First-principles data

With PBEsol, we obtain for a CoFe5Hf6(001) slab (Immm) (t_film = 19.8 Å) a surface energy σ of 2.43 J m-2.
With PET-OMat-S (machine-learned potential), we obtain for a Ni2La2Ca(100) slab (Cmmm) (t_film = 4.1 Å) a surface energy σ of 0.70 J m-2.
Calculations on a TlPbRbBr6(11-20) slab (P312) (t_film = 3.8 Å) with mBEEF (remark: doubtful: it includes the strain energy of another functional's geometry) yield a surface energy σ of 0.10 J m-2.
With r2SCAN+SOC, we obtain for an Al2InNP2(100) slab (I-4m2) (t_film = 9.4 Å) a surface energy σ of 0.74 J m-2.
Calculations on the (100) surface of CaPd2InGa (P4/nmm) (4.3 Å film) with PET-OMat-S (machine-learned potential) yield a surface energy σ of 0.76 J m-2.
Calculations on a GaMg(100) slab (Cmcm) (t_film = 9.8 Å) with PBEsol yield a surface energy σ of 0.85 J m-2.
Calculations on a SnRu5Hf4(101) slab (P4/mmm) (t_film = 9.5 Å) with r2SCAN yield a surface energy σ of 2.80 J m-2.
Calculations on a hexagonal LaH3O3(0001) slab (t_film = 7.6 Å) with r2SCAN+D3(BJ)+SOC yield a surface energy σ of 0.80 J m-2.
With WC, we obtain for the (001) surface of PdNi4S8 (F-43m) (14.2 Å film) (remark: doubtful: it includes the strain energy of another functional's geometry) a surface energy σ of 0.50 J m-2.
With r2SCAN, we obtain for an InZnCsCl6(11-20) slab (P312) (t_film = 6.5 Å) a surface energy σ of 0.09 J m-2.
Calculations on a Pd8SbSe2(100) slab (C2/m) (t_film = 13.9 Å) with PET-OMAD-S (machine-learned potential) yield a surface energy σ of 0.68 J m-2.
Calculations on an In4TlI5(100) slab (Immm) (t_film = 4.8 Å) with WC (remark: doubtful: it includes the strain energy of another functional's geometry) yield a surface energy σ of 0.14 J m-2.
With GAM, we obtain for the (100) surface of CdZn2Te3 (Cmc21) (6.6 Å film) (remark: doubtful: it includes the strain energy of another functional's geometry) a surface energy σ of 0.15 J m-2.
With r2SCAN-L, we obtain for a Ga2Zn2Pt2Sc(0001) slab (R-3m) (t_film = 13.8 Å) (remark: doubtful: it includes the strain energy of another functional's geometry) a surface energy σ of 1.13 J m-2.
With HSE06, we obtain for a PdMoHf2(110) slab (Fm-3m) (t_film = 11.5 Å) (remark: doubtful: it includes the strain energy of another functional's geometry) a surface energy σ of 2.24 J m-2.
Calculations on the (0001) surface of IrAl3 (P63/mmc) (7.7 Å film) with PET-OMat-S (machine-learned potential) yield a surface energy σ of 1.22 J m-2.